Computed values

[HSE06 ΔSCF on r²SCAN+rVV10 geometries] bare monoclinic ZrO2(001), surface Zr atom (bonded to 5 O, and to O of the adsorbate; 0.9 Å below the adsorbate-free surface's top heavy atom) beside reacted MeOH (split into CH3O (on Zr) and H (on O)), coverage 0.93 per nm² (remark: its lab check passed, but had no case like this; the surface is metastable, as it has a lower form; its calibration, in a metal, may not carry over; other products may be lower; less sure for a transition metal in a compound): E_B(Zr 3d5/2) (adsorbate-free surface E_vac = 0, calibrated to one experimental line) = 187.28 eV